DFT results

Task: estimate the DFT (PBEsol) result for YIrGa5 (space group P4/mmm) (remark: without LO-TO splitting).
Answer: maximum zone-center phonon frequency (no LO-TO splitting) 244 1/cm

Task: estimate the LAK result for LiIrBi2O6 (lithium iridium bismuth oxide) (space group R3, #146) ((11-20)-plane biaxial strain: -3.6%, cell clamped out of plane).
Answer: density of electronic states g(E) within roughly 0.2 eV on either side of the Fermi level 0.457 states/eV per atom

Q: What does DD-PBE0 give for Sn3GeO8 (space group P-4m2) (-2% biaxial strain in the (110) plane)?
A: The theoretical E_gap is 3.88 eV.

Task: estimate the hybrid DFT (HSE06) result for SrGaAlTe4 (space group P4/nbm).
Answer: bulk modulus K 25 GPa